{"compound": "electron-impact ion-pair formation from gas-phase ZnFCl giving ZnF⁺ and Cl⁻", "method": "B2GP-PLYP-D3(BJ)//ωB97X-D3(BJ)", "remark": "not checked against measurements", "thermochemical threshold energy at 0 K [eV]": 10.22}